Simulation summary

| formula | case | theory | remark | result |
|---|---|---|---|---|
| cyclo[CH₂CH₂CH₂CH₂CH₂CH]* → cyclo[CH₂CH₂CH₂CH₂CHCH]* + H* on CsCl-type RuSi(110) with mixed Ru/Si termination | - | optB88-vdW//rev-vdW-DF2 | the same calculation in rev-vdW-DF2 missed its lab check | activation barrier from the adsorbed reactant 1.06 eV |
| one W atom on free-standing monolayer 1H-MoS2 with two S vacancies, one in each face and as close as they can be, at 6% biaxial tension | where it lands, in a periodic sheet of 79 atoms | r2SCAN+rVV10 | - | highest filled level relative to the vacuum (on the atom's side) -5.52 eV; lowest empty level relative to the vacuum (on the atom's side) -5.24 eV |
| bare Mo(110) | reaction Mo(NtBu)2(NMe2)2 → Mo(NtBu)(NMe2)2* + NtBu* (Mo(NtBu)2(NMe2)2 = bis(tert-butylimido)bis(dimethylamido)molybdenum) at a full inhibitor layer of butanethiol (bound by BuSH → C4H9S* + ½ H2; 5.9 per nm²), less one molecule per cell,, 1.54 nm² cell, gas at 10 Pa | transition-state theory on r2SCAN+rVV10 | not checked against measurements; a surface atom is drawn up, over an unknown barrier; from a constrained structure, not a true saddle; its electronic state is in doubt; the final products' energy is unknown; with estimated vibrations | log10 of the net rate per site in s⁻¹, ignoring competing reactions (150 °C) -75.8; log10 of the net rate per site in s⁻¹, ignoring competing reactions (250 °C) -62.5; log10 of the net rate per site in s⁻¹, ignoring competing reactions (350 °C) -53.5 |
| rhombohedral InGaZnO₄ (R3m) with Nb substituting for 25% of the In (3.1×10²¹ dopants per cm³) | crystal with Ga and Zn in separate layers, periodic array of neutral dopants, at the undoped r2SCAN lattice, site symmetry 3m, no spin-orbit coupling | TASK on r2SCAN geometries | not checked against measurements; another form is close in energy, and other methods may prefer it; one dopant per cell can't show mixed charge states; dopant states pin the Fermi level, so the carrier count is an estimate | number of free electrons per dopant 0.25 |